Q: What does DFT-PBEsol give for the MgScIrNi(110) surface (F-43m) (11.0 Å thick film)?
A: The calculated Eg is 0.00 eV.

Q: What does DFT-HSE06 give for WInO4 (Pmmm)?
A: The calculated Eg is 0.00 eV.

Q: What does HSEsol give for the (001) surface of LuAlO3 (Pnma) (7.6 Å film)?
A: The calculated Eg is 4.84 eV.

Q: What does DFT-r2SCAN give for a (110)-oriented slab of Pt3Pd2 (~8 Å thick ({100} of the parent cubic lattice))?
A: The calculated Eg is 0.00 eV.

Q: What does r²SCAN+rVV10 give for the (100) surface of MgLaPd2Al (P4/nmm) (8.5 Å film)?
A: The calculated Eg is 0.00 eV.

Task: estimate the HSEsol result for the MgHf4Zn(110) surface (P4/mmm) (8.9 Å thick film).
Answer: calculated Eg 0.00 eV

Q: What does DFT-HSE06 give for ScCuAgAl3 (P63/mmc)?
A: The calculated Eg is 0.00 eV.

Q: What does GAM give for the (110) surface of TiNi3Zn2 (P4/mmm) (5.8 Å film)?
A: The calculated Eg is 0.00 eV.

In the lab, bulk PtGe2 (Pnnm) shows a band gap of 0 eV (metallic, no gap).
Q: What does DFT-PBEsol give for the (110) surface of PtGe2 (Pnnm) (8.5 Å film)?
A: The calculated Eg is 0.00 eV.

Q: What does rev-vdW-DF2 give for Ti3Nb2 (I4/mmm)?
A: The calculated Eg is 0.00 eV.

Task: estimate the r²SCAN+rVV10 result for a sheet of HfPt2S3Se3 (Cm) (1 layer).
Answer: calculated Eg 0.90 eV

Q: What does HSEsol give for HfZrS2Te2 (P2/m)?
A: The calculated Eg is 0.00 eV.

Task: estimate the HSEsol result for the CsRbLa2O4(11-20) surface (P-6m2) (7.4 Å thick film).
Answer: calculated Eg 2.81 eV

Task: estimate the DFT (LDA) result for the (001) surface of Rb2MoO2S2 (C2/c) (4.2 Å film).
Answer: calculated Eg 2.59 eV

Q: What does r²SCAN-L give for W2SiC (Pmm2) (remark: doubtful: it relaxed to a cell whose proportions differ from the given one's by over 8%)?
A: The calculated Eg is 0.00 eV.

Task: estimate the HSEsol result for the InGa4N2As3(11-20) surface (R3m) (3.7 Å thick film).
Answer: calculated Eg 2.49 eV

Task: estimate the DFT (LDA) result for a nanosheet of Ni5AlSe2 (I4/mmm) (3 layers thick).
Answer: calculated Eg 0.00 eV

Task: estimate the OFR2 result for Ga3Bi (P63/mmc).
Answer: calculated Eg 0.00 eV

Task: estimate the DFT-HSE06 result for a (10-10) film of Hf2Ni4ZnIn (about 7 Å thick, with Pd for the outermost Ni).
Answer: calculated Eg 0.00 eV

Q: What does DFT-HSE06 give for the (001) surface of Ti5NbAl6 (Immm) (17.8 Å film)?
A: The calculated Eg is 0.00 eV.

Task: estimate the DFT-r2SCAN result for a (001)-oriented slab of Ca3InGa (~8 Å thick ({110} of the parent tetragonal lattice), outermost Ca replaced by Ba).
Answer: calculated Eg 0.00 eV

Q: What does HSEsol give for BaPd5Ga2 (Immm)?
A: The calculated Eg is 0.00 eV.

Task: estimate the HSE12s result for Pd4AgO8 (C2/m).
Answer: calculated Eg 0.00 eV

Task: estimate the DFT-HSE06 result for the TaNi(001) surface (P4/nmm) (11.5 Å thick film).
Answer: calculated Eg 0.00 eV